Computed values

Task: estimate the r2SCAN ΔSCF on r2SCAN+rVV10 geometries result for a surface Hf atom (bonded to 6 O, and to Cl of the adsorbate; 1.9 Å below the adsorbate-free surface's top heavy atom; one of 2 alike) beside intact adsorbed PCl3 on (-111)-oriented monoclinic HfO2 after surface hydroxylation (2.3 × 10¹⁴ terminal and 2.3 × 10¹⁴ bridging OH groups/cm²) (adsorbed at an areal density of 0.76/nm²) (remark: its lab check passed, but had no case like this; its calibration, in a metal, may not carry over; at best metastable, as a reacted form is lower; less sure for a transition metal in a compound).
Answer: EB(Hf 4f7/2) (adsorbate-free surface E_vac = 0, calibrated to one experimental line) 21.48 eV